With r2SCAN+rVV10, we obtain for Ag₂HgGeTeS₃ (100) (P1, No. 1) a surface energy of 0.4 J/m2.
Calculations on the (001) surface of Ho5BeS4 (I4/m) with r²SCAN yield a surface energy of 0.8 J/m2.
Calculations on the (112) surface of LiZr2Sb3 (P-4m2) with r2SCAN+rVV10 yield a surface energy of 0.9 J/m2.
With r²SCAN, we obtain for ZrNiIr (013) (Imma, No. 74) (non-spin-polarized) a surface energy of 2.3 J/m2.